Calculated properties

GFN1-xTB (tight binding) predicts that B₃N₂As (P3m1, #156) (at 4 gigapascals) has a mean atomic volume of 8.2 Å^3/atom.